First-principles data

Task: estimate the r2SCAN result for a (02-21)-oriented Fe3Al13 surface (space group R3c, no. 161) (Al-terminated, with FeAl2, Al and Fe beneath).
Answer: workfunction 4.20 eV

Task: estimate the r2SCAN result for a (001)-oriented Ca4In2N surface (space group I41/amd, no. 141) (Ca-terminated, with In beneath).
Answer: workfunction 2.95 eV

Task: estimate the r2SCAN result for a (110)-oriented TbPt4In surface (space group F-43m, no. 216) (terminated by half a layer of Pt, with TbPt2In beneath).
Answer: workfunction 4.33 eV

Task: estimate the r2SCAN result for a (0001)-oriented C14 Laves phase TaCo2 surface (Ta-terminated, with Co beneath).
Answer: workfunction 4.39 eV

Q: What does r2SCAN give for a (101)-oriented Ti8ON4 surface (space group P-4m2, no. 115) (terminated by half a layer of Ti, with Ti2ON beneath)?
A: The workfunction is 3.01 eV.

Task: estimate the r2SCAN result for the (100) surface of CuAl2O4 (space group Fd-3m) (ending in 2 O over 2 Al and 2 O).
Answer: workfunction 6.33 eV

Q: What does r2SCAN give for a (111)-oriented YbRh surface (space group Pm-3m, no. 221) (terminated by half a layer of Rh, with Yb beneath)?
A: The workfunction is 3.42 eV.

Task: estimate the r2SCAN result for a (10-11)-oriented WCo3 surface (space group P-6m2, no. 187) (Co-terminated, with Co and Co beneath).
Answer: workfunction 4.83 eV